Task: estimate the r2SCAN result for Sr<sub>2</sub>AuZn<sub>4</sub>Si<sub>3</sub> (P-4m2).
Answer: quadrupole coupling size (Au) 128 MHz and highest NQR line (Au) 63.9 MHz